DFT results

r2SCAN predicts that V_O near the SiO<sub>2</sub>/Si(001) interface, model 2 (1.4 Å into the Si from interface 1, total charge 0, reaction: Si-Si + H2S → Si-SH + H-Si) (remark: one path at one site in one model; may include a change elsewhere in the stack; not checked against measurements) has an energy of the initial state relative to the neutral site alone and H2S in the gas of 0.85 eV, an energy of the transition state relative to the neutral site alone and H2S in the gas of 1.95 eV and an energy of the final state relative to the neutral site alone and H2S in the gas of 0.3 eV.